Calculated properties

We ran r²SCAN+rVV10 on SrPdSnSb (Cmcm) and found that its formation energy is -0.79 eV per atom.
When LaBN2 (P-1) is calculated with r²SCAN, the density is 5.78 g/cm³, the energy above competing phases is -12 meV/atom and the cohesive energy is 6.49 eV/atom.
We ran HSE on MgInCrS4 (Imma) and found that its calculated least direct gap is 2.68 eV.
We ran r²SCAN on a Nd4GeTe3(001) slab (I4/mmm) and found that its surface energy is 0.55 J/m².
When Ti2SnO6 (P42/mnm) is calculated with r²SCANh, of the electrons alone, at long wavelengths, the birefringence is 0.136 and the refractive index is 2.316.
We ran r²SCAN on LaHf3N4 (P63/mmc) and found that its net magnetic moment is 0.00 μB per atom.
When BaLaMgRuO6 (Pc) is calculated with HSE, the calculated least direct gap is 2.70 eV.
We ran r²SCAN on ScTi2N2 (C2/m) and found that its net magnetic moment is 0.00 μB per atom.